LDA predicts that KLaO2 (P6_3/mmc) has a static dielectric constant of 16. HSE06 gives SnHg2MgTe4 (I-4) a cell volume per atom of 38 Å3/atom. r2SCANh gives In3B2P3As2 (Imm2) a calculated band gap E_g of 0.7 eV. r2SCAN+D3(BJ)-ATM gives ordered Ga0.75Al0.25P0.5As0.5 (Fmm2) ([010], [001] shear strain component = +1.8%) a calculated minimum direct band gap of 1.693 eV.